First-principles data

[GGA-PBE] Ru2IrCuAl4 in Pmmm: longest Cu–neighbour distance in the first coordination sphere = 3.046 Å
[GGA-PBE] Fe2CuNi5 in Pmmm: longest Cu–neighbour distance in the first coordination sphere = 2.562 Å